Simulation summary

compound & space group & system & method & remark & result \\
\hline
Cr2Si2Th & I4/mmm, tetragonal & +3% equibiaxial strain in (001) & GGA-PBEsol & - & V/N 17.3 Å3/atom \\
Al8As5P3 & Pm, monoclinic & uniaxial [001] strain of -1.2% & MS2 & - & CBM effective mass 0.32 m_0 \\
Nb2O10TaV & Pm, monoclinic & at p = 6 GPa & GGA-PBE & - & V/N 12.5 Å3/atom \\
spinel CuRh2S4 & Fd-3m & - & rVV10 & doubtful & electronic DOS in a window of about ±0.4 eV centered on the Fermi energy 0.507 states/eV per atom \\
AlCd7 & P4/mmm, tetragonal & - & GGA-PBEsol & - & electronic DOS in a window of about ±0.2 eV centered on the Fermi energy 0.341 states/eV per atom; elastic constant C11 85.77 GPa; elastic constant C12 48.35 GPa; elastic constant C13 46.21 GPa; elastic constant C33 91.13 GPa; elastic constant C44 -1.35 GPa \\
NiAuSn6Bi2 & C2 & -2.25% biaxial strain in the (010) plane & rev-vdW-DF2 & - & electronic DOS in a window of about ±0.2 eV centered on the Fermi energy 0.437 states/eV per atom \\
Pb3S2Se & P-3m1 & +1.5% uniaxial strain along [11-20], other dimensions held & GGA-PBEsol & - & mean nearest-neighbour distance 2.975 Å; shortest center-to-vertex distance in the Pb coordination polyhedron 2.953 Å; maximum distance from Pb to its first-shell neighbors 3.057 Å \\
Cd3Se4Zn & P3m1, trigonal & -2.25% equibiaxial strain in (0001) & WC & - & calculated bandgap 0.45 eV \\
Ba2F2Mn2OSe2 & I4/mmm, tetragonal & ferromagnetic order & PBE+U & - & magnetic moment per atom 1.11 μB per atom \\
O4SiSn & P21, monoclinic & (010)-plane biaxial strain: +1%, cell clamped out of plane & GGA-PBEsol & doubtful & hole effective mass (harmonic mean over directions) 4.687 m_0 \\
monoclinic Ga2O3 & - & -1.5% equibiaxial strain in (010) & GGA-PBEsol & - & maximum distance from Ga to its first-shell neighbors 2.076 Å; strain perpendicular to the (010) plane 0.948 % \\
Ga2AlN2As & P3m1 & - & GGA-PBEsol & - & V/N 14.5 Å3/atom \\
MoSe4W & P-6m2, hexagonal & - & vdW-DF-cx & without LO-TO splitting & ω_max(Γ) 346 cm-1 \\
HfZrTiSiO8 & P2 & +2% biaxial strain in the (100) plane, other dimensions held & LDA & - & energy relative to the unstrained structure 12.47 meV atom⁻¹; mean in-plane normal stress in the tension-positive convention 8.191 GPa \\
calcite CaCO3 & R-3c & - & GGA-PBE & - & lowest Γ-point phonon frequency excluding acoustic modes (imaginary reported as negative) 111.1 cm-1 \\
2H-GaSb & - & - & PET-OMat-S (machine-learned potential) & - & V/N 30.0 Å3/atom \\